{"compound": "calcium tungsten oxide (Ca₃W₂O₉)", "space_group": "R3̄c, no. 167", "method": "DFT (LDA)", "enthalpy of formation [eV per atom]": -2.9}
{"compound": "HfZrSe2Te2", "system": "sheet", "method": "DFT (PBE)", "enthalpy of formation [eV per atom]": -1.1}
{"compound": "titanium vanadium aluminum carbide (Ti₃V₃Al₂C₄)", "space_group": "P3̄m1, no. 164", "method": "DFT (PBE)", "remark": "doubtful: it includes the strain energy of another functional's geometry", "enthalpy of formation [eV per atom]": -0.7}
{"compound": "lanthanum lutetium aluminum oxide (LaLuAl₂O₆)", "space_group": "I4̄2m, no. 121", "method": "DFT (r2SCAN)", "remark": "doubtful: it includes the strain energy of another functional's geometry", "enthalpy of formation [eV per atom]": -3.6}
{"compound": "As₂Ga₃N₃Sb₂", "space_group": "R3m, no. 160", "method": "DFT (LDA)", "enthalpy of formation [eV per atom]": -0.2}
{"compound": "scandium aluminum nitride (Sc₃Al₂N₅)", "space_group": "C2/m, no. 12", "method": "DFT (PBE)", "enthalpy of formation [eV per atom]": -1.5}
{"compound": "zirconium titanium carbide (ZrTiC₂)", "space_group": "Pmmn, no. 59", "method": "rSCAN", "remark": "doubtful: it includes the strain energy of another functional's geometry", "enthalpy of formation [eV per atom]": -0.8}
{"compound": "tin lead silicide (Sn₄PbSi₃)", "space_group": "Pmm2, no. 25", "method": "DFT (LDA)", "enthalpy of formation [eV per atom]": 0.2}
{"compound": "YFe2B2", "space_group": "I4/mmm", "method": "DFT (PBE)", "enthalpy of formation [eV per atom]": -0.4}
{"compound": "tin platinum selenide (SnPtSe₄)", "space_group": "P2/c, no. 13", "method": "MS2", "remark": "doubtful: it includes the strain energy of another functional's geometry", "enthalpy of formation [eV per atom]": -0.4}
{"compound": "tin titanium selenide (SnTi₃Se₈)", "space_group": "P4̄, no. 81", "method": "WC", "remark": "doubtful: it includes the strain energy of another functional's geometry", "enthalpy of formation [eV per atom]": -0.7}
{"compound": "NaLiB2F8", "space_group": "Amm2", "method": "DFT (PBEsol)", "enthalpy of formation [eV per atom]": -3.0}